Computed values

[r²SCAN+rVV10] Ba-doped antipolar orthorhombic Pbca Hf₀.₅Zr₀.₅O₂ with 6.25% Ba on the cation sites and 3.12% charge-compensating O vacancies on the O sites, lattice-matched to the polar phase's (111) plane under -2% biaxial strain, own minimum-energy orientation, cation disorder from a single Hf₁₅Zr₁₅Ba₂O₆₂ SQS: effective coordination number of Ba = 7.3, mean bond length of Ba = 2.631 Å, effective coordination number of Hf = 6.6, mean bond length of Hf = 2.114 Å, effective coordination number of Zr = 6.5, mean bond length of Zr = 2.131 Å